Crystal	Symmetry	Theory	Result
double perovskite NaBa₂IO₆	-	r²SCAN	Na root mean square displacement (1D RMSD) at 0 K 0.057 Å; Ba root mean square displacement (1D RMSD) at 0 K 0.037 Å; I root mean square displacement (1D RMSD) at 0 K 0.029 Å; O root mean square displacement (1D RMSD) at 0 K 0.062 Å
Ca2HfS4	Cmmm	r²SCAN	Ca root mean square displacement (1D RMSD) at 0 K 0.051 Å; Hf root mean square displacement (1D RMSD) at 0 K 0.034 Å; S root mean square displacement (1D RMSD) at 0 K 0.050 Å
Cs2Mn3S4	Ibam	r2SCAN+rVV10	Cs root mean square displacement (1D RMSD) at 0 K 0.047 Å; Mn root mean square displacement (1D RMSD) at 0 K 0.049 Å; S root mean square displacement (1D RMSD) at 0 K 0.055 Å
CsNdHgSe₃	Cmcm	r2SCAN+rVV10	Cs root mean square displacement (1D RMSD) at 0 K 0.051 Å; Nd root mean square displacement (1D RMSD) at 0 K 0.039 Å; Hg root mean square displacement (1D RMSD) at 0 K 0.042 Å; Se root mean square displacement (1D RMSD) at 0 K 0.045 Å
LiInSiO₄ olivine	-	r²SCAN	Li root mean square displacement (1D RMSD) at 0 K 0.094 Å; In root mean square displacement (1D RMSD) at 0 K 0.033 Å; Si root mean square displacement (1D RMSD) at 0 K 0.041 Å; O root mean square displacement (1D RMSD) at 0 K 0.055 Å
perovskite GdTiO₃	-	r2SCAN+U	Gd root mean square displacement (1D RMSD) at 0 K 0.032 Å; Ti root mean square displacement (1D RMSD) at 0 K 0.037 Å; O root mean square displacement (1D RMSD) at 0 K 0.056 Å
ScVO3	Pnma	r2SCAN+U	Sc root mean square displacement (1D RMSD) at 0 K 0.043 Å; V root mean square displacement (1D RMSD) at 0 K 0.036 Å; O root mean square displacement (1D RMSD) at 0 K 0.055 Å
Ca(NH3)2(BH4)2	Pbcn	r2SCAN+rVV10	Ca root mean square displacement (1D RMSD) at 0 K 0.058 Å; B root mean square displacement (1D RMSD) at 0 K 0.082 Å; N root mean square displacement (1D RMSD) at 0 K 0.083 Å; H root mean square displacement (1D RMSD) at 0 K 0.172 Å
pekovite (SrSi₂B₂O₈)	-	r²SCAN	Sr root mean square displacement (1D RMSD) at 0 K 0.040 Å; Si root mean square displacement (1D RMSD) at 0 K 0.039 Å; B root mean square displacement (1D RMSD) at 0 K 0.050 Å; O root mean square displacement (1D RMSD) at 0 K 0.055 Å
C₂H₁₀N₂O₁₂S₄Zn₃	C2/c	r2SCAN+rVV10	N root mean square displacement (1D RMSD) at 0 K 0.070 Å; H root mean square displacement (1D RMSD) at 0 K 0.138 Å; Zn root mean square displacement (1D RMSD) at 0 K 0.050 Å; C root mean square displacement (1D RMSD) at 0 K 0.068 Å; S root mean square displacement (1D RMSD) at 0 K 0.051 Å; O root mean square displacement (1D RMSD) at 0 K 0.069 Å
chalcopyrite BeSnN₂	-	r²SCAN	Be root mean square displacement (1D RMSD) at 0 K 0.060 Å; Sn root mean square displacement (1D RMSD) at 0 K 0.031 Å; N root mean square displacement (1D RMSD) at 0 K 0.050 Å
SrMgZnF₆	P3̄1c	r²SCAN	Sr root mean square displacement (1D RMSD) at 0 K 0.043 Å; Mg root mean square displacement (1D RMSD) at 0 K 0.052 Å; Zn root mean square displacement (1D RMSD) at 0 K 0.044 Å; F root mean square displacement (1D RMSD) at 0 K 0.066 Å
half-Heusler DyPtSb	-	r²SCAN	Dy root mean square displacement (1D RMSD) at 0 K 0.031 Å; Pt root mean square displacement (1D RMSD) at 0 K 0.032 Å; Sb root mean square displacement (1D RMSD) at 0 K 0.034 Å
cubic Laves phase CaRh₂	-	r²SCAN	Ca root mean square displacement (1D RMSD) at 0 K 0.050 Å; Rh root mean square displacement (1D RMSD) at 0 K 0.038 Å
KPaAs₂	R3̄m	r2SCAN+rVV10	K root mean square displacement (1D RMSD) at 0 K 0.062 Å; Pa root mean square displacement (1D RMSD) at 0 K 0.030 Å; As root mean square displacement (1D RMSD) at 0 K 0.043 Å
Mn₂TiO₆	P3̄1m	r2SCAN+U	Mn root mean square displacement (1D RMSD) at 0 K 0.034 Å; Ti root mean square displacement (1D RMSD) at 0 K 0.039 Å; O root mean square displacement (1D RMSD) at 0 K 0.050 Å
CaMn₂F₆	P4₂/mnm	r2SCAN+U	Ca root mean square displacement (1D RMSD) at 0 K 0.050 Å; Mn root mean square displacement (1D RMSD) at 0 K 0.046 Å; F root mean square displacement (1D RMSD) at 0 K 0.069 Å
Y3Ag4InS8	R-3m	r2SCAN+rVV10	Ag root mean square displacement (1D RMSD) at 0 K 0.057 Å; Y root mean square displacement (1D RMSD) at 0 K 0.044 Å; In root mean square displacement (1D RMSD) at 0 K 0.042 Å; S root mean square displacement (1D RMSD) at 0 K 0.055 Å
MgInCrO₄	P4₁22	r2SCAN+U	Mg root mean square displacement (1D RMSD) at 0 K 0.049 Å; In root mean square displacement (1D RMSD) at 0 K 0.033 Å; Cr root mean square displacement (1D RMSD) at 0 K 0.036 Å; O root mean square displacement (1D RMSD) at 0 K 0.052 Å
1111-type CaFeAsF	-	r²SCAN	Ca root mean square displacement (1D RMSD) at 0 K 0.051 Å; Fe root mean square displacement (1D RMSD) at 0 K 0.044 Å; As root mean square displacement (1D RMSD) at 0 K 0.041 Å; F root mean square displacement (1D RMSD) at 0 K 0.061 Å
SrPdIrO₆	P3̄1c	r²SCAN	Sr root mean square displacement (1D RMSD) at 0 K 0.042 Å; Pd root mean square displacement (1D RMSD) at 0 K 0.031 Å; Ir root mean square displacement (1D RMSD) at 0 K 0.028 Å; O root mean square displacement (1D RMSD) at 0 K 0.057 Å
CoPdF6	R-3	r2SCAN+U	Co root mean square displacement (1D RMSD) at 0 K 0.041 Å; Pd root mean square displacement (1D RMSD) at 0 K 0.033 Å; F root mean square displacement (1D RMSD) at 0 K 0.062 Å
Sr3Cu2O5	Immm	r²SCAN	Sr root mean square displacement (1D RMSD) at 0 K 0.038 Å; Cu root mean square displacement (1D RMSD) at 0 K 0.039 Å; O root mean square displacement (1D RMSD) at 0 K 0.058 Å
Cs₅CdNi₄F₁₅	P6₃/mmc	r2SCAN+U	Cs root mean square displacement (1D RMSD) at 0 K 0.045 Å; Cd root mean square displacement (1D RMSD) at 0 K 0.037 Å; Ni root mean square displacement (1D RMSD) at 0 K 0.042 Å; F root mean square displacement (1D RMSD) at 0 K 0.066 Å
CaNbO3	Pnma	r²SCAN	Ca root mean square displacement (1D RMSD) at 0 K 0.051 Å; Nb root mean square displacement (1D RMSD) at 0 K 0.031 Å; O root mean square displacement (1D RMSD) at 0 K 0.057 Å
Co7Ir	Fm-3m	r²SCAN	Co root mean square displacement (1D RMSD) at 0 K 0.039 Å; Ir root mean square displacement (1D RMSD) at 0 K 0.026 Å
KRhF₆	R3̄	r²SCAN	K root mean square displacement (1D RMSD) at 0 K 0.070 Å; Rh root mean square displacement (1D RMSD) at 0 K 0.042 Å; F root mean square displacement (1D RMSD) at 0 K 0.075 Å
Ni8GeSi7	P-1	r²SCAN	Ni root mean square displacement (1D RMSD) at 0 K 0.040 Å; Ge root mean square displacement (1D RMSD) at 0 K 0.038 Å; Si root mean square displacement (1D RMSD) at 0 K 0.047 Å
C6H6N4S2	P21/c	r2SCAN+rVV10	C root mean square displacement (1D RMSD) at 0 K 0.064 Å; H root mean square displacement (1D RMSD) at 0 K 0.153 Å; N root mean square displacement (1D RMSD) at 0 K 0.072 Å; S root mean square displacement (1D RMSD) at 0 K 0.065 Å
MgPt₃O₆	Cmmm	r²SCAN	Mg root mean square displacement (1D RMSD) at 0 K 0.057 Å; Pt root mean square displacement (1D RMSD) at 0 K 0.024 Å; O root mean square displacement (1D RMSD) at 0 K 0.048 Å
Co₂B (dicobalt boride)	I4/mcm	r²SCAN	Co root mean square displacement (1D RMSD) at 0 K 0.037 Å; B root mean square displacement (1D RMSD) at 0 K 0.061 Å
A15 Mo₃Al	-	r²SCAN	Mo root mean square displacement (1D RMSD) at 0 K 0.031 Å; Al root mean square displacement (1D RMSD) at 0 K 0.046 Å